* Ru5Mo2W (space group Fmm2, orthorhombic), neutral ruthenium on the tungsten site, 32-atom supercell: GAM electronic density of states near the Fermi level (within about 0.4 eV) 0.933 states/eV per atom
* Bi4ZnMgCa2 (space group C2, monoclinic): r2SCAN+SOC (remark: doubtful) electronic density of states near the Fermi level (within about 0.4 eV) 0.179 states/eV per atom